{"compound": "B4V3", "space_group": "Immm", "method": "RPBE", "remark": "not checked against measurements", "total Fermi surface area, summed over both spins [Å⁻²]": 32.6, "v_F (Fermi-surface average) [×10⁵ m/s]": 4.34, "electronic density of states at the Fermi energy, N(E_F) [states/(eV atom)]": 0.430}
{"compound": "gas-phase reaction WF6 + HOSiH2OSiH2OH → W(OSiH2OSiH2OH)F5 + HF", "system": "second reactant: a molecular model of a pair of neighbouring silanols; surface modeled: silica", "method": "r2SCAN-D4//ωB97X-D3(BJ)", "remark": "not checked against measurements; a proton relay through the neighboring OH wasn't searched, and can be far lower", "enthalpic barrier at 298 K from infinitely separated reactants along the singlet reaction path [kJ/mol]": 40.2}